formula; symmetry; case; experimental value; theory; remark; valence band maximum below the vacuum level [eV]
ordered AgBS0.5Se1.5; C2; (100) surface plane, 9.0 Å slab; -; PBEsol; -; 5.65
ordered Hf0.5Zr0.5S3; -; two-dimensional crystal; -; r2SCAN; doubtful; 6.30
CsRb4Br5; I4/mmm; (001) surface, 17.3 Å film; -; optB88-vdW; -; 5.97
PdSe6I2; P-1; two-dimensional crystal, 1L nanosheet; -; HSE06+D3; -; 6.37
PdTeO3; P21/m; two-dimensional crystal, layer count 2; -; LDA; -; 4.71
SrCuCo2F8; Cmmm; (010) surface plane, 10.8 Å slab; -; r2SCAN; -; 5.67
MgO; P63mc; (11-20) surface plane, 6.5 Å slab; MgO (Fm-3m): ionisation energy 6.7 eV (MIES); HSE06; -; 6.60
HBiSe2O6; Cc; two-dimensional crystal, layer count 2; -; HSEsol+SOC; doubtful; 6.83
HgS; P42/mnm; (110) surface, 12.7 Å film; HgS (phase not stated): ionisation energy 5.9 eV (photoelectric threshold); HSE06; -; 6.25
Ti2N2S; Cmc21; (010) surface plane, 5.9 Å slab; -; PBEsol; -; 5.14
ordered Sn0.5Ge0.5S0.5Se0.5; Pmmn; (100) surface plane, 8.0 Å slab; -; LDA; -; 4.74
KClF2; R-3m; (11-20) surface, 8.6 Å film; -; HSE06; -; 7.58
ordered Cd0.5Hg0.5Te; Pnma; (001) surface plane, 18.0 Å slab; -; WC; -; 4.85
ScAgSnS3; Cmcm; (010) surface, 13.7 Å film; -; PBEsol; -; 5.16
ZrS2Br2; C2/m; two-dimensional crystal, layer count 3; -; HSE06+D3; -; 6.76
Li2SrAsH; Cmcm; (100) surface plane, 6.3 Å slab; -; HISS; -; 4.35
ZrBrCl; -; sheet; -; HISS; -; 4.96
ScOBr; -; two-dimensional crystal; -; LDA; -; 7.51
CsNaTe; P4/nmm; (100) surface plane, 7.9 Å slab; -; r2SCAN; -; 3.93
Mg3BN3; P4/mmm; (110) surface plane, 10.9 Å slab; -; optB88-vdW; -; 3.88
RbNa4I5; C2/m; (010) surface, 9.3 Å film; -; PBEsol; -; 5.56
CuNiO2; C2/m; (100) surface, 12.1 Å film; -; HSE12s; doubtful: this k-mesh is coarse for a metal; 6.14
YCuS2; P3m1; (11-20) surface plane, 5.8 Å slab; -; MS1; -; 4.44
NiRhF6; R-3; (10-10) surface plane, 5.7 Å slab; -; r2SCAN+rVV10; -; 8.25